{"compound": "Li2V2Os2SnPb", "space_group": "P-4m2", "method": "LDA (VWN)", "remark": "doubtful: it includes the strain energy of another functional's geometry", "ΔH_mix relative to LiVOsSn (F-43m) and LiVOsPb (F-43m) [meV/atom]": 0.056}